Computed values

r²SCAN gives CrMnIr₂ (P4/mmm, no. 123) a calculated E_g of 0.00 eV.
HSE gives Pa(HPO₃)₂ (P3̄m1, no. 164) a calculated E_g of 3.54 eV.
HSE gives HgMnF₆ (R3̄, no. 148) a calculated E_g of 4.36 eV.
HSE gives C₁₄H₁₀O₄Sn (P1̄, no. 2) a calculated E_g of 3.01 eV.